Computed values

We ran PET-OMat-S (machine-learned potential) on monoclinic Sn2SiGe2 (space group Cm) and found that its elastic Debye temperature is 275.6 K.
When GaAuBi2 (space group R3m) is calculated with PBEsol, the elastic Debye temperature is 63.19 K.
When monoclinic barium strontium calcium oxide Ba2Sr2CaO5 (space group Cm) is calculated with rigid-ion Morse (force field), the elastic Debye temperature is 337.2 K.
We ran PBEsol on tetragonal AlLi2BS4 (space group I-4) and found that its elastic Debye temperature is 450.1 K.
When monoclinic hafnium tin platinum sulfide HfSn2PtS8 (space group C2/m) is calculated with PBEsol, the elastic Debye temperature is 260.4 K.
We ran PET-OMAD-S (machine-learned potential) on monoclinic Ga2InSbAs2 (space group Cm) and found that its elastic Debye temperature is 252.9 K.
We ran PBEsol on orthorhombic intermetallic AlMo5 (space group Cmmm) and found that its elastic Debye temperature is 436.2 K.
When tetragonal intermetallic Cu2NiSn (space group P4/mmm) is calculated with PBEsol, the elastic Debye temperature is 337.9 K.
We ran PBEsol on rhombohedral yttrium scandium gallium nitride YSc2Ga2N5 (space group R-3m) and found that its elastic Debye temperature is 581.6 K.
We ran PBEsol on MgZr3Cu2NiAl2 (space group Amm2) and found that its elastic Debye temperature is 403.3 K.
When CrVO4-type aluminium phosphate is calculated with PBEsol, the elastic Debye temperature is 810.1 K. Experiment gives AlPO4 (α-quartz type, P3121) a Debye temperature of 492.5 K (298 K, from elastic constants, ultrasonic pulse).
When tetragonal Al3BN2P2 (space group P-4m2) is calculated with HISS, the elastic Debye temperature is 862.5 K.
When rhombohedral barium strontium bismuth iodide BaSrBiI (space group R3m) is calculated with HISS, the elastic Debye temperature is 141.7 K.
When hexagonal cesium lutetium oxide CsLuO2 (space group P6_3/mmc) is calculated with PBEsol, the elastic Debye temperature is 313.2 K.
When AlB2PAs2 (space group Imm2) is calculated with PET-MAD-S 1.6 (machine-learned potential), the elastic Debye temperature is 580.5 K.
When tetragonal beryllium copper bromide BeCu2Br4 (space group I-42m) is calculated with PBEsol, the elastic Debye temperature is 198.0 K.